Formula; Symmetry; Functional; Volume [Å³/atom]
trigonal AgNaBr2; P3m1; PET-MAD-S 1.6 (machine-learned potential); 25.2